Formula	Space group	Case	Method	Remark	Result
hafnon (HfSiO4)	-	Si antisite on the Hf site, lowest-energy configuration for each charge state	HSE	not checked against measurements	relaxation volume (charge -2, Fermi level at the valence band top) 10.6 Å³; relaxation volume (charge -2, Fermi level at the conduction band bottom) 2.7 Å³; slope of the formation energy with tensile biaxial strain in the (001) plane (charge -2, Fermi level at the valence band top) -182 meV/%; slope of the formation energy with tensile strain under uniaxial stress along [100] (charge -2, Fermi level at the valence band top, minimum over orientations) -92 meV/%; slope of the formation energy with tensile strain under uniaxial stress along [100] (charge -2, Fermi level at the valence band top, maximum over orientations) -81 meV/%
RhSi	P213	Si self-interstitial	r²SCAN	a host atom left its site as it relaxed	relaxation volume (216-site supercell) 23.4 Å³; distance from the defect atom to the nearest Rh atom 2.18 Å; Bader charge of the Si defect atom 0.94 e
diamond cubic Si	Fd-3m	C on Si's site next to interstitial N, in its lowest form at each charge	DD-r2SCAN	-	relaxation volume (charge 0) -20.2 Å³; slope of the formation energy with tensile biaxial strain in the (001) plane (charge 0, minimum over orientations) 64 meV/%; slope of the formation energy with tensile biaxial strain in the (001) plane (charge 0, maximum over orientations) 344 meV/%; slope of the formation energy with tensile strain under uniaxial stress along [110] (charge 0, minimum over orientations) 14 meV/%; slope of the formation energy with tensile strain under uniaxial stress along [110] (charge 0, maximum over orientations) 225 meV/%
θ-Al2O3	-	interstitial H atom, lowest-energy configuration for each charge state	r²SCAN	not checked against measurements	relaxation volume (charge +1, Fermi level at the valence band top) 2.5 Å³; relaxation volume (charge +1, Fermi level at the conduction band bottom) 9.7 Å³; slope of the formation energy with tensile biaxial strain in the (001) plane (charge +1, Fermi level at the valence band top) -68 meV/%; slope of the formation energy with tensile strain under uniaxial stress along [100] (charge +1, Fermi level at the valence band top) -33 meV/%
wurtzite ZnO	P63mc	O-site vacancy adjacent to a Cu dopant on a Zn site, lowest-energy configuration for each charge state	r²SCAN	not checked against measurements	relaxation volume (charge +2, Fermi level at the valence band top) 13.3 Å³; relaxation volume (charge +2, Fermi level at the conduction band bottom) 16.6 Å³; slope of the formation energy with tensile biaxial strain in the (001) plane (charge +2, Fermi level at the valence band top) -200 meV/%; slope of the formation energy with tensile strain under uniaxial stress along [100] (charge +2, Fermi level at the valence band top, minimum over orientations) -65 meV/%; slope of the formation energy with tensile strain under uniaxial stress along [100] (charge +2, Fermi level at the valence band top, maximum over orientations) -46 meV/%
C	Fd-3m	interstitial Zr, in the lowest form on its migration path	GGA-PBEsol	depends on the cell's size; the same calculation in r2SCAN missed its lab check	relaxation volume (charge 0) 27.0 Å³
cubic In2O3	-	interstitial B atom, ground-state configuration along the migration path	r²SCAN	a rival form or path lies close; not checked against measurements	relaxation volume (charge +3, Fermi level at the valence band top) 15.9 Å³; relaxation volume (charge +3, Fermi level at the conduction band bottom) 32.2 Å³
wurtzite BeO	P63mc	vacancy of O next to a vacancy of O, in its lowest form at each charge	DD-r2SCAN	not checked against measurements	relaxation volume (charge +2, Fermi level at the valence band top) 3.3 Å³; relaxation volume (charge +2, Fermi level at the conduction band bottom) 19.6 Å³; slope of the formation energy with tensile biaxial strain in the (001) plane (charge +2, Fermi level at the valence band top) 7 meV/%; slope of the formation energy with tensile strain under uniaxial stress along [100] (charge +2, Fermi level at the valence band top, minimum over orientations) -4 meV/%; slope of the formation energy with tensile strain under uniaxial stress along [100] (charge +2, Fermi level at the valence band top, maximum over orientations) 6 meV/%
ordered Hf0.5Zr0.5O2	Pc	interstitial W atom, ordered phase of the alloy, lowest-energy point on the hopping path	r²SCAN	a rival form or path lies close; not checked against measurements	relaxation volume (charge +2, Fermi level at the valence band top) 16.8 Å³; relaxation volume (charge +2, Fermi level at the conduction band bottom) 20.9 Å³
MoAl5	R-3c	off-center Cl on Mo's site	r²SCAN	-	relaxation volume (192-site supercell) 16.5 Å³; distance from the defect atom to the nearest Al atom 2.30 Å; displacement of the Cl defect atom from the center of its site 1.00 Å
zinc-blende AlAs	F-43m	interstitial H atom adjacent to an O dopant on an As site, lowest-energy configuration for each charge state	HSE	not checked against measurements	relaxation volume (charge +2, Fermi level at the valence band top) 3.7 Å³; relaxation volume (charge +2, Fermi level at the conduction band bottom) -2.9 Å³; slope of the formation energy with tensile biaxial strain in the (001) plane (charge +2, Fermi level at the valence band top, minimum over orientations) -54 meV/%; slope of the formation energy with tensile biaxial strain in the (001) plane (charge +2, Fermi level at the valence band top, maximum over orientations) 53 meV/%; slope of the formation energy with tensile strain under uniaxial stress along [110] (charge +2, Fermi level at the valence band top, minimum over orientations) -28 meV/%; slope of the formation energy with tensile strain under uniaxial stress along [110] (charge +2, Fermi level at the valence band top, maximum over orientations) 70 meV/%
Si2N2O	Cmc21	interstitial H atom adjacent to a B dopant on a Si site, lowest-energy configuration for each charge state	r²SCAN	not checked against measurements	relaxation volume (charge 0) -2.8 Å³; slope of the formation energy with tensile biaxial strain in the (001) plane (charge 0) -36 meV/%; slope of the formation energy with tensile strain under uniaxial stress along [100] (charge 0) -73 meV/%
wurtzite GaN	P63mc	Re dopant on a Ga site, lowest-energy configuration for each charge state	HSEsol	not checked against measurements	relaxation volume (charge 0) 3.9 Å³; slope of the formation energy with tensile biaxial strain in the (001) plane (charge 0) -125 meV/%; slope of the formation energy with tensile strain under uniaxial stress along [100] (charge 0) -42 meV/%
zinc-blende GaAs	F-43m	vacancy of As, in its lowest form at each charge	r²SCAN	-	relaxation volume (charge +1, Fermi level at the valence band top) -7.3 Å³; relaxation volume (charge +1, Fermi level at the conduction band bottom) 10.4 Å³; slope of the formation energy with tensile biaxial strain in the (001) plane (charge +1, Fermi level at the valence band top, minimum over orientations) 16 meV/%; slope of the formation energy with tensile biaxial strain in the (001) plane (charge +1, Fermi level at the valence band top, maximum over orientations) 82 meV/%; slope of the formation energy with tensile strain under uniaxial stress along [110] (charge +1, Fermi level at the valence band top, minimum over orientations) -11 meV/%; slope of the formation energy with tensile strain under uniaxial stress along [110] (charge +1, Fermi level at the valence band top, maximum over orientations) 92 meV/%
zinc-blende GaP	-	Ti dopant on a Ga site, lowest-energy configuration for each charge state	HSE	not checked against measurements	relaxation volume (charge +1, Fermi level at the valence band top) 5.4 Å³; relaxation volume (charge +1, Fermi level at the conduction band bottom) 2.2 Å³; slope of the formation energy with tensile biaxial strain in the (001) plane (charge +1, Fermi level at the valence band top) -34 meV/%; slope of the formation energy with tensile strain under uniaxial stress along [110] (charge +1, Fermi level at the valence band top) -16 meV/%
4H-SiC	-	C self-interstitial adjacent to a B dopant on a C site, lowest-energy configuration for each charge state	r²SCAN	not checked against measurements	relaxation volume (charge -1, Fermi level at the valence band top) 15.5 Å³; relaxation volume (charge -1, Fermi level at the conduction band bottom) 15.1 Å³; slope of the formation energy with tensile biaxial strain in the (001) plane (charge -1, Fermi level at the valence band top) -393 meV/%; slope of the formation energy with tensile strain under uniaxial stress along [100] (charge -1, Fermi level at the valence band top, minimum over orientations) -193 meV/%; slope of the formation energy with tensile strain under uniaxial stress along [100] (charge -1, Fermi level at the valence band top, maximum over orientations) -85 meV/%
ScAl3	Pm-3m	Sc self-interstitial, one host Al atom pushed out of its lattice position	r²SCAN	-	relaxation volume (216-site supercell) 37.8 Å³; distance from the defect atom to the nearest Al atom 2.81 Å
argutite (GeO2)	-	F dopant on an O site, lowest-energy configuration for each charge state	HSE	not checked against measurements	relaxation volume (charge +1, Fermi level at the valence band top) 1.9 Å³; relaxation volume (charge +1, Fermi level at the conduction band bottom) 10.3 Å³; slope of the formation energy with tensile biaxial strain in the (001) plane (charge +1, Fermi level at the valence band top) -39 meV/%; slope of the formation energy with tensile strain under uniaxial stress along [100] (charge +1, Fermi level at the valence band top) -11 meV/%
o-HfO2	Pca21	N dopant on an O site adjacent to a F dopant on an O site, lowest-energy configuration for each charge state	r²SCAN	not checked against measurements	relaxation volume (charge +1, Fermi level at the valence band top) 2.4 Å³; relaxation volume (charge +1, Fermi level at the conduction band bottom) 4.2 Å³
Ag	Fm-3m	substitutional Ni impurity	r²SCAN	-	relaxation volume (216-site supercell) -7.4 Å³; distance from the defect atom to the nearest Ag atom 2.84 Å; Bader charge of the Ni defect atom 0.06 e
cubic InP	F-43m	P-site vacancy adjacent to an In-site vacancy, lowest-energy configuration for each charge state	HSE	-	relaxation volume (charge +1, Fermi level at the valence band top) 6.0 Å³; relaxation volume (charge +1, Fermi level at the conduction band bottom) 20.2 Å³; slope of the formation energy with tensile biaxial strain in the (001) plane (charge +1, Fermi level at the valence band top, minimum over orientations) -48 meV/%; slope of the formation energy with tensile biaxial strain in the (001) plane (charge +1, Fermi level at the valence band top, maximum over orientations) -12 meV/%; slope of the formation energy with tensile strain under uniaxial stress along [110] (charge +1, Fermi level at the valence band top, minimum over orientations) -38 meV/%; slope of the formation energy with tensile strain under uniaxial stress along [110] (charge +1, Fermi level at the valence band top, maximum over orientations) -3 meV/%
rock-salt TiN	Fm-3m	Ag on Ti's site next to a vacancy of Ti, in the lowest form on its migration path	GGA-PBEsol	a rival form or path lies close; not checked against measurements	relaxation volume 3.5 Å³
rock-salt TiC	Fm-3m	interstitial O atom, ground-state configuration along the migration path	GGA-PBEsol	not checked against measurements	relaxation volume 7.3 Å³
Ti	P63/mmc	interstitial H atom, another low-energy configuration, H with 4 neighboring Ti, 1.76 Å from the closest Ti site of the perfect crystal	r²SCAN	rough, from a coarse k-mesh	relaxation volume 3.7 Å³